3C-carborundum in F4̄3m, Cu_Si by DD-RSH-CAM (remark: this method missed its lab check on levels) -> emission FWHM at room temperature for hole capture in charge state -1 0.38 eV